First-principles data

[GFN1-xTB (tight binding)] orthorhombic B2NP in Pmn21: volume = 8.8 Å³/atom
[HSEsol] monoclinic NbNiPt intermetallic in C2/c, biaxial ε_∥ = +1.5%, (001) plane: volume = 14.2 Å³/atom
[DFT-PBEsol] MgGa2O4 in Cmcm: volume = 9.4 Å³/atom
[PET-OMat-S (machine-learned potential)] Na2LiAlI4 in I4/mmm: volume = 33.6 Å³/atom
[DFT (r2SCAN)] tetragonal VCr7 intermetallic in I4/mmm: volume = 11.5 Å³/atom
[r²SCAN+rVV10] Cd4ZnS4Se in R3m: volume = 24.5 Å³/atom
[mBEEF] orthorhombic Cs3TaS2Po2 in Fmm2: volume = 47.4 Å³/atom
[WC] trigonal PbSi2CGe2 in P3m1, biaxial ε_∥ = +2%, (11-20) plane: volume = 21.4 Å³/atom